First-principles data

Cd2SeTe2Zn in Cmc21, no. 36, neutral Cd vacancy; r²SCAN+rVV10; change in net magnetic moment per vacancy 0.00 μB
mercuric molybdate in C2/c, no. 15, neutral O vacancy; DFT (r2SCAN); change in net magnetic moment per vacancy 0.00 μB
Co3In2O8 in C2/m, no. 12, neutral O vacancy; DFT (r2SCAN); change in net magnetic moment per vacancy -0.10 μB
AgTeTl in Pnma, no. 62, neutral Tl vacancy; r²SCAN+rVV10; change in net magnetic moment per vacancy 0.00 μB